Computed values

Task: estimate the r²SCAN result for RuTaSi (Ima2).
Answer: enthalpy of formation -0.68 eV atom⁻¹

Q: What does PBE give for K2AgVSe4 (Fddd)?
A: The enthalpy of formation is -0.84 eV atom⁻¹.

Task: estimate the r²SCAN result for Cs4P2O7 (Cm).
Answer: enthalpy of formation -2.38 eV atom⁻¹

Task: estimate the r²SCAN result for BeYB (P6_3/mmc).
Answer: enthalpy of formation -0.25 eV atom⁻¹

Q: What does r²SCAN give for VPt3O8 (C2/m)?
A: The enthalpy of formation is -1.15 eV atom⁻¹.

Q: What does r²SCAN give for Co2AcGe2 (I4/mmm)?
A: The enthalpy of formation is -0.47 eV atom⁻¹.

Task: estimate the r2SCAN+rVV10 result for Mn3MgCsAs3 (Pma2).
Answer: enthalpy of formation -0.63 eV atom⁻¹

Q: What does r2SCAN+rVV10 give for Ac5SbSe4 (R-3m)?
A: The enthalpy of formation is -2.03 eV atom⁻¹.

Q: What does r²SCAN give for TiPt (Pnma)?
A: The enthalpy of formation is -1.00 eV atom⁻¹.

Task: estimate the r2SCAN+rVV10 result for Mn2UC (P4/nmm).
Answer: enthalpy of formation 0.04 eV atom⁻¹

Q: What does PBE give for InCuHf (F-43m)?
A: The enthalpy of formation is -0.14 eV atom⁻¹.

Task: estimate the r2SCAN+U result for SnMnO2 (Cc).
Answer: enthalpy of formation -1.51 eV atom⁻¹

Q: What does r²SCAN give for BeGd2B2C2 (Cmmm)?
A: The enthalpy of formation is -0.43 eV atom⁻¹.

Task: estimate the r²SCAN result for Al4Cu4Mn4Y (I4/mmm).
Answer: enthalpy of formation -0.24 eV atom⁻¹

Q: What does r²SCAN give for Co6ScLuB4 (P6/mmm)?
A: The enthalpy of formation is -0.45 eV atom⁻¹.

Q: What does r²SCAN give for TaNF (Cc)?
A: The enthalpy of formation is -2.18 eV atom⁻¹.

Task: estimate the PBE result for ScPt2Al (Cmcm).
Answer: enthalpy of formation -1.10 eV atom⁻¹

Task: estimate the r²SCAN result for CuLiSi (P6_3/mmc).
Answer: enthalpy of formation -0.15 eV atom⁻¹

Q: What does r2SCAN+rVV10 give for NbCaSe2 (P-1)?
A: The enthalpy of formation is -1.38 eV atom⁻¹.

Q: What does r²SCAN give for CuGdOSe (P4/nmm)?
A: The enthalpy of formation is -2.15 eV atom⁻¹.

Q: What does r²SCAN give for GaY2Na3O6 (C2/m)?
A: The enthalpy of formation is -2.64 eV atom⁻¹.

Task: estimate the HSE06 result for AlMgNaO3 (C2/m).
Answer: enthalpy of formation -2.62 eV atom⁻¹

As measured, VO (Fm-3m) has a formation enthalpy of -100 kcal/mol (298 K).
Task: estimate the r²SCAN result for VO (Cmcm).
Answer: enthalpy of formation -2.22 eV atom⁻¹

Task: estimate the r2SCAN+rVV10 result for RbSbTe2 (P6_3/mmc).
Answer: enthalpy of formation -0.60 eV atom⁻¹